Simulation summary

crystal & space group & theory & volume [Å³/atom] \\
\hline
NaCaLaCl6 & P312, no. 149 & PET-MAD-S 1.6 (machine-learned potential) & 29 \\
WRe3Te8 & Imm2, no. 44 & DFT-LDA & 24 \\